Simulation summary

Calculations on RuO<sub>3</sub>F⁻(g) → RuO<sub>3</sub>(g) + F⁻(g) with ωB97M-V//ωB97X-D3(BJ) (remark: not checked against measurements; unsure, as CCSD(T) disagrees) yield a dissociation energy at 0 K of 3.22 eV.

With r²SCAN, we obtain for C at the position of one O atom in amorphous Al<sub>2</sub>O<sub>3</sub> between Mo(110) electrodes (outermost electrode layer at interface 1, site coordinated by 1 Al + 3 Mo, 8.9×10¹³ cm⁻²) (remark: one site in one model; the defect moves or rebonds away from this site; not checked against measurements) a formation energy at the electrode's Fermi level (against graphite and O2 molecules) of 4.71 eV.

With HSE06-D3(BJ)//r2SCAN+rVV10, we obtain for the reaction O-SiH2(NEt2)* + H2O + H2O → O-SiH2(OH)* + HNEt2 + H2O (co-reactant's ligand exchange; following O-H* + SiH2(NEt2)2 → O-SiH2(NEt2)* + HNEt2; the grafted Si is bonded to one O of the surface) on α-cristobalite SiO<sub>2</sub>(101) with 4.9 single Si-OH groups per nm² (1.63 nm² slab cell) (remark: not checked against measurements) a co-adsorption energy of both molecules before reaction (negative if bound) of -1.11 eV, a reaction energy (from the separated reactants to the separated products) of -0.40 eV, a reaction energy (from the separated reactants to the separated products, at the best site found) of -0.45 eV, a reaction energy (from the separated reactants to the adsorbed products, before desorption) of -1.12 eV and a desorption energy of both gaseous products of 0.72 eV.

With r2SCAN+rVV10, we obtain for Zn adatom on free-standing 1H-MoS<sub>2</sub> monolayer with a MoS_3 vacancy cut from the upper face, one Mo removed with three of its S neighbours (landing site when arriving from above) (remark: this method missed its lab check) a height above the sheet's mid-plane of 0.01 Å.

Calculations on gaseous IrHF (name: fluorohydridoiridium) with ωB97M-V without VV10//ωB97X-D3(BJ) (remark: a ground state's spin is unsure) yield a dipole moment of 3.18 D.

Calculations on substitutional F at the O site in a-InGaZnO with In:Ga:Zn = 2:1:3 (at an O site originally bonded to Ga at 1.84 Å, Zn at 2.00 Å, Ga at 2.15 Å, In at 2.18 Å, Fermi level at the conduction band minimum, against ½F2 and ½O2) with r²SCAN (remark: a learned potential made the glass; not checked against measurements; one site in one model; in a larger cell the conduction band may take its electrons) yield a formation energy (charge -1) of 0.52 eV.

Calculations on a free-standing [110] nanowire (d = 1.27 nm) of molybdenum (Mo) (#229) (36-atom repeat unit) with r²SCAN (remark: not checked against measurements) yield an excess energy over the bulk crystal (0 K) of 1.012 eV/atom and an excess energy per nominal surface area (0 K) of 3.28 J/m².

With r²SCAN, we obtain for an O atom (bonded to 2 In and 1 Ga; 3.10 Å from the defect) at an O vacancy holding one H (charge +1; as H on metal; the missing O was bonded to 3 In and 1 Ga; nearest metals Ga at 1.8 Å, In at 2.4 Å, In at 2.5 Å, In at 2.5 Å and Ga at 3.6 Å) in In-Ga-Zn oxide (amorphous, 2:1:2 metal atomic ratio) (remark: such values missed their lab check; a learned potential made the glass) a quadrupole coupling C_Q of ¹⁷O of 5.75 MHz and a field-gradient asymmetry η of 0.07.

With r2SCAN+rVV10, we obtain for a rutile-type TiO<sub>2</sub>–GeO<sub>2</sub> superlattice with (101) interfaces (1 cation planes alternating with 1, zero external stress, symmetry P21/c, a, b, c directions of undistorted rutile) (remark: this method missed its lab check; undoped rutile TiO2 comes out much too soft) a soft-mode frequency along a of 75 cm-1, a soft-mode frequency along b of 74 cm-1, a soft-mode frequency along c of 75 cm-1, a soft-mode share of the ionic permittivity along a of 0.83, a soft-mode share of the ionic permittivity along b of 0.79 and a soft-mode share of the ionic permittivity along c of 0.23.

Calculations on the silicon interstitial (Si<sub>i</sub>) in zinc-blende gallium(III) arsenide (q = +2, without phonon-carrier scattering) with PBEsol (partly with r2SCAN force constants) + T-matrix and Boltzmann transport (remark: the same calculation in r2SCAN missed its lab check on dopants that give free carriers; the defect's scattering is probably a little low; from a small supercell, whose images affect the defect strongly) yield a lattice thermal conductivity at 300 K (1e17 defects/cm³) of 35.9 W/(m K), a lattice thermal conductivity at 300 K (1e18 defects/cm³) of 35.7 W/(m K), a lattice thermal conductivity at 300 K (1e19 defects/cm³) of 33.5 W/(m K), a lattice thermal conductivity at 300 K (1e20 defects/cm³) of 24.1 W/(m K) and a lattice thermal conductivity at 300 K (1e21 defects/cm³) of 12.3 W/(m K).

With harmonic transition-state theory on RPBE//rev-vdW-DF2, we obtain for Al(CH<sub>3</sub>)<sub>3</sub>* → Al(CH<sub>3</sub>)<sub>2</sub>* + CH<sub>3</sub>* on Co(0001) (remark: it probably has a faster way to split; no saddle, as the path falls straight to the products; a reactant or product has no intact minimum) a log10 of the backward rate constant in s⁻¹ (300 °C, per site at unit coverages) of 8.2.

Calculations on the H-transfer step from adsorbed CH<sub>2</sub>C(O)CHC(O)CHO to the Cu(111) surface, CH<sub>2</sub>C(O)CHC(O)CHO* → CH<sub>2</sub>C(O)CHC(O)CO* + H* with harmonic transition-state theory on r2SCAN+rVV10//rev-vdW-DF2 (remark: the same calculation in rev-vdW-DF2 missed its lab check on barriers) yield a log10 of the forward rate constant in s⁻¹ (200 °C) of 3.3, a log10 of the forward rate constant in s⁻¹ (300 °C) of 5.0, a log10 of the forward rate constant in s⁻¹ (400 °C) of 6.3 and a log10 of the backward rate constant in s⁻¹ (300 °C, per site at unit coverages) of 9.6.

Calculations on an As dangling bond (backed by two Ga) near the interface of Al2O3 on As-terminated GaAs(001) (0.7 Å into the GaAs from interface 1, the upper As-terminated (001) face of GaAs against Al2O3, Fermi level at the VBM of GaAs, against H2 molecules) with HISS (remark: one site in one model; not checked against measurements) yield a formation energy from the H-passivated site (charge +1) of -0.55 eV, a formation energy from the H-passivated site (charge 0) of 0.65 eV and a formation energy from the H-passivated site (charge -1) of 1.51 eV.

Calculations on the zinc interstitial (Zn<sub>i</sub>) in C40 molybdenum disilicide with r2SCAN with HSE06 band edges (remark: a lower state may be missing; a further charge may be stable; this method missed its lab check) yield a highest stable charge of 2 e and a lowest stable charge of 0.00 e.

With r2SCAN with half a core hole, we obtain for an O atom (of a hydroxyl; neighbours Zn at 2.02 Å (which has 4 O), In at 2.29 Å (6 O), Zn at 2.32 Å (5 O); H at 0.970 Å; 0.97 Å from the defect) at interstitial H (charge +1; as a hydroxyl; nearest metals Zn at 2.3 Å, Zn at 2.6 Å, Zn at 2.7 Å, In at 2.8 Å and In at 2.8 Å) in amorphous In-Ga-Zn oxide (In:Ga:Zn = 4:2:3) (1 eV broadening, energy scale calibrated to ZnO's measured peak) (remark: not checked against measurements; a learned potential made the glass) a peak cross-section of the O K-edge absorption (1st of 3 peaks) of 1.33 Mb, a peak cross-section of the O K-edge absorption (2nd of 3 peaks) of 0.99 Mb and a peak cross-section of the O K-edge absorption (3rd of 3 peaks) of 0.59 Mb.

With RPBE, we obtain for Cl at the coincidence interface of Ir(111) with Al-terminated α-Al2O3(0001) (one solute atom per 0.77 nm², matched at 3:1 surface cells, rotated by 30°, Al2O3 strained by -1.1% and -1.1%) (remark: not checked against measurements; an idealized interface, with no sites tried inside the Al2O3; the cell's two interfaces act on each other across the thin layer) a segregation energy from a substitutional site in bulk Ir (negative if bound) (most stable site) of -2.08 eV.